Computed values

## 4H-SiC in P63mc, N on C's site next to S on C's site, in its lowest form at each charge
DD-r2SCAN results
remark: not checked against measurements
defect relaxation volume in charge state +1 at E$_F$ = E$_{VBM}$: 8.9 Å3
relaxation volume ΔV$_{rel}$ of the +1 charge state, Fermi energy at the conduction band edge: 9.4 Å3
rate of change of the formation energy with equibiaxial tensile strain in (001), charge +1, Fermi level at the top of the valence band: -343 meV/%
strain derivative of the defect formation energy for uniaxial stress along [100] (tensile strain positive), charge state +1, E$_F$ at the VBM, minimum over defect orientations: -162 meV/%
maximum strain derivative of the defect formation energy over orientations, uniaxial tension along [100], charge state +1, Fermi level at the VBM: -85 meV/%